Ag2 Ca8 Sn1 (C2/m, monoclinic)
functional: r2SCAN
real part of the dielectric constant at a wavelength of 633 nm: -7.2
optical dielectric constant (imaginary part, 633 nm): 9.9

B1 thulium antimonide
functional: r²SCAN+rVV10
real part of the dielectric constant at a wavelength of 633 nm: 8.6
optical dielectric constant (imaginary part, 633 nm): 12